r²SCAN-D4//ωB97X-D3(BJ) gives the gas-phase dissociation Si(NH2)(NMe2) → Si(NMe2) + NH2 (remark: not checked against measurements) a BDE(0 K) of 3.97 eV.
r²SCAN-D4//ωB97X-D3(BJ) predicts that the gas-phase dissociation AlH3(CO) → AlH2(CO) + H (remark: not checked against measurements) has a BDE(0 K) of 2.89 eV.